Formula & Symmetry & System & Theory & Remark & Result \\
\hline
OSG (SiCOH) with a Si-CH$_2$-Si to Si-O-Si ratio of 1:3 (Si$_{32}$C$_{16}$O$_{48}$H$_{32}$ cell) & - & reaction Si-C + NH3 → Si-NH2 + H-C of one molecule with one Si-C bond, at one 1.84 Å bond picked for a low product, with the attacked Si bonded to 3 O and 1 C, and the leaving C to 2 H and 2 Si at angles of 106°, 111° and 117° to the bond & r2SCAN+rVV10 & not checked against measurements; the glass is a bond-switching model & energy of the molecule beside the bond before it reacts (relative to the free gas and the empty glass) -0.46 eV \\
Hf-substituted anatase TiO$_2$ (5 Hf on Ti sites per 8 formula units) & - & one quasi-random cell, stress-free, space group P2, the ideal anatase cell's axes a ≤ b & GGA-PBEsol & the same calculation in r2SCAN+rVV10 missed its lab check & soft-mode frequency along a 242 cm-1; soft-mode frequency along b 242 cm-1; soft-mode frequency along c 301 cm-1; soft-mode share of the ionic permittivity along a 0.15; soft-mode share of the ionic permittivity along b 0.15; soft-mode share of the ionic permittivity along c 0.45 \\
excess Si atom in non-crystalline Ti$_{38}$B$_{25}$N$_{37}$ & - & relaxed from the largest voids, mean over sites & PBEsol on r2SCAN geometries & not checked against measurements; a learned potential made the glass & solution energy (against bulk Si) 0.47 eV \\
zincblende SiC & - & Te substitutional on C ($\mathrm{Te_{C}}$), charge +1, 1 unpaired electron, no free-carrier scattering, 1e20 defects/cm³ & PBEsol (partly with r2SCAN force constants) + T-matrix and Boltzmann transport & the same calculation in r2SCAN missed its lab check on dopants that give free carriers; the defect's scattering is probably a little low; leaves out scattering by the defect's spin or reorientation & mean phonon-defect scattering rate from the force-constant change alone (2 THz) 0.10 ns⁻¹; mean phonon-defect scattering rate from the force-constant change alone (3 THz) 0.62 ns⁻¹; mean phonon-defect scattering rate from the force-constant change alone (4 THz) 2.6 ns⁻¹; mean phonon-defect scattering rate from the force-constant change alone (6 THz) 45 ns⁻¹; mean phonon-defect scattering rate from the force-constant change alone (8 THz) 160 ns⁻¹; mean phonon-defect scattering rate from the force-constant change alone (12 THz) 80 ns⁻¹ \\
NH$_2$ on alpha-cristobalite SiO$_2$(101) bearing 4.9 surface F per nm² & - & coverage 0.61 per nm², intact & RPBE-D3//r2SCAN+rVV10 & not checked against measurements & adsorption energy (negative if bound) -0.24 eV \\
the gas-phase dissociation SbH2(vinyl)⁺ (rearranged) → SbH(vinyl) + H⁺ & - & - & ωB97M-V//ωB97X-D3(BJ) & not checked against measurements & dissociation energy at 0 K 8.69 eV \\
Co & P63/mmc & Ni on Co's site at the basal ⟨a⟩ edge dislocation, Burgers vector 1/3⟨11-20⟩, line along ⟨1-100⟩, glide plane (0001), one defect per 8.7 Å of line & RPBE & the same calculation in r2SCAN missed its lab check in other metals; only the best place tried, as it's hardly bound or is repelled & binding energy to the dislocation (positive if they attract) 0.00 eV \\
amorphous In2O3 & - & O atom (bonded to 3 In; to 4 In without the defect; 2.15 Å from the defect) at interstitial H (charge -1; as a hydroxyl; nearest metals In at 2.7 Å, In at 2.9 Å, In at 2.9 Å, In at 3.0 Å and In at 3.2 Å) & HSE06 on r2SCAN geometries & such values missed their lab check; a learned potential made the glass; the structure isn't a minimum in HSE06; it may ionize in a larger cell; metals trap two of the electrons, and in HSE06 such forms are almost never as stable as charge +1; includes a lasting rearrangement of the glass & quadrupole coupling C_Q of ¹⁷O 4.19 MHz \\
cubic CdTe & F$\bar{4}$3m, #216 & interstitial Cl at the Cd core of the 30° Shockley partial, Burgers vector 1/6⟨112⟩, line along ⟨110⟩, glide plane (111), core structure: glide set, unreconstructed, one defect per 18.5 Å of line & r²SCAN & - & distance from Cl to its nearest atom (in the bulk, charge -1) 2.73 Å; Löwdin charge of Cl (in the bulk, charge -1) -0.70 e \\
α-BeO & - & Ge substitutional on Be ($\mathrm{Ge_{Be}}$) & DD-RSH-CAM & - & distance from the Ge atom to its nearest neighbour, O (charge -2) 2.03 Å; displacement of the Ge atom from the lattice site (charge -2) 0.33 Å; distance from the Ge atom to its nearest neighbour, O (charge -4) 1.95 Å; displacement of the Ge atom from the lattice site (charge -4) 0.46 Å \\
(100) surface of Si$_{0.5}$Ge$_{0.5}$ in the 2×1 reconstruction with one Cl at each end of every dimer & - & etch step (*Ge)2(*GeCl)SiCl → the surface without it + SiCl2(g) (SiCl2 leaving, with its neighbour's Cl), at the Si that starts bonded to Cl at 2.04, Ge at 2.38, Ge at 2.39 and Ge at 2.46 Å, whose 2.39 Å bond breaks, whose 2.38 Å bond breaks, whose 2.46 Å bond breaks, 1.22 nm² cell & RPBE//r2SCAN+rVV10 & not checked against measurements; for the first to leave a perfect terrace; one random arrangement of the alloy & reaction energy (to the adsorbed products, before desorption) 2.67 eV \\
gas-phase reaction AlFCl2 → AlFCl + Cl & - & - & ωB97M(2)//PBE0-D3(BJ) & not checked against measurements & bond dissociation enthalpy at 298 K 479.2 kJ/mol \\
gas-phase reaction InCl3 + H2S → InCl2(SH) + HCl & - & - & r2SCAN-D4//PBE0-D3(BJ) & not checked against measurements & reaction enthalpy at 298 K 15.5 kJ/mol \\
V_O with added N near the a-Al$_2$O$_3$/a-In$_3$GaZn$_2$O$_8$ interface & - & 6.7 Å into the amorphous In3GaZn2O8 from interface 2 & HSE & one site in one model; a metastable level; the glass itself may hold the carrier; includes a wider rearrangement of the stack; this method missed its lab check & transition level above valence band of amorphous In3GaZn2O8 (+3/+2) 1.34 eV; transition level above valence band of amorphous In3GaZn2O8 (+2/+1) 1.61 eV \\
gaseous HfCl2(OiPr) & - & name: dichloro(isopropoxo)hafnium & ωB97M-V//ωB97X-D3(BJ) & - & Hf 5d share of the extra electron's orbital in the relaxed anion 48 %; Hf 6s share of the extra electron's orbital in the relaxed anion 44 %; share of the extra electron's orbital in the relaxed anion that lies outside the free atoms' occupied shells 6 %; root-mean-square radius of the extra electron's orbital in the relaxed anion 2.1 Å \\
the (-131) twin boundary in monoclinic HfO2 & - & - & r²SCAN & not checked against measurements & work of separation to the crystal's plain, relaxed faces 2.98 J/m²; work of cleaving the perfect crystal on the boundary's planes 4.34 J/m² \\
Mg + Ge system (two neutral atoms in free space) & - & lowest electronic state found, relative to the separate atoms & scalar-relativistic r2SCAN & not checked against measurements & interaction energy (1.1 Å apart) 41.62 eV; interaction energy (1.2 Å apart) 28.62 eV; interaction energy (1.3 Å apart) 20.11 eV; interaction energy (1.4 Å apart) 14.27 eV; interaction energy (1.5 Å apart) 10.03 eV; interaction energy (1.6 Å apart) 6.746 eV \\
gadolinium-doped wurtzite AlN (16.7% of cation sites) & - & (0001) film at 0% biaxial strain, one quasi-random Al40Gd8N48 cell & r2SCAN+rVV10 & - & mean Bader charge of Al 2.49 e; mean Bader charge of Gd 1.87 e; mean Bader charge of N -2.39 e \\
NbO(OH)2-NHNbO(OH)2 + H3PO4 reaction in water (Nb–N cleavage, cluster model of an oxidized Nb nitride surface) & - & 3 additional explicit water molecules, 1 M etchant, pathway in which the metal first binds the incoming group & LC-ωPBE-D3(BJ)/SMD//B3LYP-D4 & this method missed its lab check; includes the metal's uptake of water; the metal may hold too few waters; forms with a further bridge, which can be much lower, were left out & Gibbs energy of the third intermediate relative to the separated reactants (with the bond whole and a new group other than water on the metal, 25 °C) -94.2 kJ/mol; Gibbs energy of the fourth transition state relative to the separated reactants (Nb-N breaks, 25 °C) -77.8 kJ/mol; Gibbs energy of the product complex relative to the separated reactants (25 °C) -145.6 kJ/mol \\
bare (111) face of copper & - & reaction [C6H6N]* + HfCp2Cl2 → Cl* + [C6H6N]Hf(C5H5)2Cl (HfCp2Cl2 = dichlorobis(cyclopentadienyl)hafnium) at a full inhibitor layer of aniline (bound by aniline → C6H6N* + ½ H2; 5.4 per nm²), 1.48 nm² cell, gas at 10 Pa & transition-state theory on optB88-vdW//r2SCAN+rVV10 & not checked against measurements; a surface atom is drawn up, over an unknown barrier; with estimated vibrations & Arrhenius activation energy of desorption of the gaseous product (250 °C) 1.35 eV; log10 of the rate constant of desorption of the gaseous product in s⁻¹ (250 °C) 5.7 \\
a-InGaO (In:Ga = 1:1) & - & H atom (neighbours Ga at 1.98 Å (which has 3 O); nearest O at 2.51 and 2.60 Å; H at 0.843 Å) at an O vacancy holding two H (charge +1; as H2; the missing O was bonded to 3 Ga; nearest metals Ga at 1.8 Å, Ga at 2.2 Å, Ga at 2.3 Å, Ga at 3.3 Å and In at 3.4 Å) & r²SCAN & not checked against measurements; a learned potential made the glass; it may ionize in a larger cell; this form is never the stable one in HSE06 & isotropic ¹H hyperfine coupling 48.6 MHz; principal ¹H hyperfine value (smallest in size) 32.0 MHz; principal ¹H hyperfine value (middle in size) 33.8 MHz; principal ¹H hyperfine value (largest in size) 79.9 MHz \\
hexagonal GaN & - & Sn-vacancy pair ($\mathrm{Sn_{Ga}}$–$\mathrm{Va_{Ga}}$), charge -1, spin 1/2, about C1 symmetry, nucleus: Ga with 4 N at 1.92 to 1.95 Å, 1.93 Å from the atom with the most spin & PBEsol on HSE06 geometries & - & quadrupole coupling eQVzz/h of ⁶⁹Ga -13.6 MHz; net spin on the atom (in its Voronoi cell) 0.000 electrons \\
hexagonal TaSi$_2$ & P6$_2$22, #180 & off-center Si on Ta's site & RPBE + dilute-defect thermodynamics & not checked against measurements & effective formation energy at low temperature (stoichiometric crystal) 3.04 eV \\
layered hexagonal Al$_{0.75}$Sc$_{0.25}$N doped with 8.33 cat% B, held flat & - & clamped to the wurtzite phase's (0001) plane at +3% biaxial strain, one quasi-random Al32Sc12B4N48 cell & r2SCAN+rVV10 & - & effective coordination number of Al 4.1; mean bond length of Al 1.933 Å; effective coordination number of B 2.9; mean bond length of B 1.550 Å; effective coordination number of Sc 4.6; mean bond length of Sc 2.101 Å \\